Computed values

* reaction Ni(tmeda)Cl2* + Al(N(CH3)2)2* → Ni(tmeda)Cl* + Al(N(CH3)2)2Cl* on Al/Ni-terminated NiAl(110), tmeda: tetramethylethylenediamine: RPBE//rev-vdW-DF2 (remark: no saddle was found on the path) energy barrier of the proposed pathway from the isolated adsorbed reactants 0.40 eV